{"formula": "Ir2CuGa", "sg": "No. 225", "xc": "r2SCAN+D3(BJ)", "theoretical band gap [eV]": 0.00}
{"formula": "chalcopyrite-type zinc tin antimonide", "xc": "N12", "energy of formation [eV per atom]": -0.03}
{"formula": "Ca6Se3O2", "sg": "No. 12", "case": "(001) plane strained biaxially by +1%", "xc": "evGW@r2SCAN", "theoretical smallest direct gap [eV]": 2.118}
{"formula": "CsPOBrCl3", "sg": "No. 1", "xc": "PET-OMAD-S (machine-learned potential)", "remark": "without LO-TO splitting", "top optical phonon [cm⁻¹]": 1180}
{"formula": "Ti2Mo", "sg": "No. 69", "case": "constrained to the V2Mo lattice", "xc": "SOGGA", "density of states within about 0.2 eV of the Fermi level [states/eV per atom]": 1.418, "mean Fermi velocity [10⁵ m/s]": 3.172}
{"formula": "GaAl5PAs5", "sg": "No. 156", "xc": "GFN1-xTB (tight binding)", "lowest optical phonon at the zone centre (negative if imaginary) [cm⁻¹]": 34.15}
{"formula": "AlB2-type vanadium diboride", "sg": "No. 191", "xc": "DFT (PBEsol)", "density of states within about 0.4 eV of the Fermi level [states/eV per atom]": 0.388, "Drude plasma energy (mean over directions) [eV]": 6.166, "Drude plasma energy (in the basal plane) [eV]": 5.883, "Drude plasma energy (along c) [eV]": 6.696, "resistivity times mean free path, ρλ (mean over directions) [10⁻¹⁶ Ω m²]": 7.102, "resistivity times mean free path, ρλ (in the basal plane) [10⁻¹⁶ Ω m²]": 7.582}
{"formula": "Sc3InN4", "sg": "Pm-3m", "case": "at 6 GPa", "xc": "HSE06 hybrid DFT", "theoretical smallest direct gap [eV]": 1.770}